First-principles data

Q: What does DFT-r2SCAN give for the (001) surface of SrCoGe2O6 (space group C2/c) (10.5 Å film)?
A: The electron affinity is 2.9 eV.

Task: estimate the r²SCAN+rVV10 result for the (001) surface of tolovkite (IrSbS) (space group P213) (6.0 Å film).
Answer: electron affinity 4.5 eV

Task: estimate the DFT-PBEsol result for rhombohedral Cs2InBiI6 (10-10) (space group R-3, #148) (thickness t = 10.2 Å).
Answer: electron affinity 4.1 eV

Task: estimate the DFT-PBEsol result for the (010) surface of CaYO2Cl (space group C2/m) (3.9 Å film).
Answer: electron affinity 2.0 eV

Task: estimate the DFT-HSE06 result for rhombohedral InAl4N2P3 (11-20) (space group R3m, #160) (thickness t = 7.3 Å).
Answer: electron affinity 3.9 eV

Task: estimate the DFT-r2SCAN result for monoclinic BaInTaO5 (110) (space group C2/c, #15) (thickness t = 11.0 Å).
Answer: electron affinity 2.3 eV

Q: What does DFT-r2SCAN give for the (110) surface of chalcopyrite AgInSe2 (space group I-42d) (4.3 Å film)?
A: The electron affinity is 3.9 eV.

Task: estimate the DFT (LDA) result for tetragonal Al2AsBi (110) (space group I-42d, #122) (thickness t = 10.6 Å).
Answer: electron affinity 4.5 eV

Task: estimate the DFT-HSE06 result for cubic MgScGa (110) (space group F-43m, #216) (thickness t = 9.0 Å).
Answer: electron affinity 3.7 eV

Q: What does DFT-PBEsol give for orthorhombic SnSi4C2Ge3 (100) (space group Imm2, #44) (thickness t = 7.0 Å)?
A: The electron affinity is 4.4 eV.

Q: What does DFT-PBEsol give for tetragonal SrCuSF (100) (space group P4/nmm, #129) (thickness t = 17.5 Å)?
A: The electron affinity is 2.1 eV.

Task: estimate the rev-vdW-DF2 result for a freestanding sheet of monoclinic InSbS4 (space group P2/m, #10) (2-layer stack).
Answer: electron affinity 6.3 eV

Q: What does optB86b-vdW give for tetragonal AgBGeO4 (100) (space group I-4, #82) (thickness t = 12.1 Å)?
A: The electron affinity is 4.0 eV.

Task: estimate the DFT-PBEsol result for orthorhombic La3ScO6 (010) (space group Amm2, #38) (thickness t = 18.7 Å).
Answer: electron affinity 1.8 eV

Q: What does r²SCAN+rVV10 give for the (100) surface of CsVSSe2 (space group P-1) (10.9 Å film)?
A: The electron affinity is 3.7 eV.

Task: estimate the DFT-HSE06 result for the (101) surface of PbSnSe2 (space group P4/nmm) (8.0 Å film).
Answer: electron affinity 3.3 eV

Task: estimate the DFT-PBEsol result for the (10-10) surface of ScGaO3 (space group P63/mmc) (8.6 Å film).
Answer: electron affinity 3.8 eV

Task: estimate the DFT-HSE06 result for the (001) surface plane of michenerite (PdBiTe) (thickness t = 6.6 Å) (remark: doubtful: this k-mesh is coarse for a metal).
Answer: electron affinity 4.2 eV

Task: estimate the DFT-PBEsol result for tetragonal RbLi2F3 (100) (space group I4/mmm, #139) (thickness t = 5.8 Å).
Answer: electron affinity 1.1 eV

Task: estimate the r²SCAN+D3(BJ) result for a sheet of AlIn2Se3 (space group P1) (1 layer).
Answer: electron affinity 3.8 eV

Task: estimate the HISS result for trigonal Li2ZrF6 (10-11) (space group P-31m, #162) (thickness t = 12.6 Å).
Answer: electron affinity 2.5 eV

Q: What does DFT-PBEsol give for orthorhombic MnBiS2Cl (010) (space group Pnma, #62) (thickness t = 3.8 Å) (remark: not the ground state)?
A: The electron affinity is 4.5 eV.

Task: estimate the r²SCAN+rVV10 result for monoclinic NiV2O6 (001) (space group C2/c, #15) (thickness t = 8.0 Å).
Answer: electron affinity 6.2 eV

Q: What does DFT (LDA) give for a sheet of TiSn4S5Se5 (remark: doubtful)?
A: The electron affinity is 6.0 eV.